strontium plumbate (SrPbO$_3$) in Pm$\bar{3}$m, #221 / DFT-PBEsol (remark: doubtful) / density of states within about 0.2 eV of the Fermi level: 0.084 states/eV per atom
FeCo$_2$Ni in P4/mmm, #123 / LAK / density of states within about 0.2 eV of the Fermi level: 0.650 states/eV per atom / mean Fermi velocity: 3.965 10⁵ m/s / spin polarisation near the Fermi level: -61.20 % / largest spin moment on one atom: 3.047 μB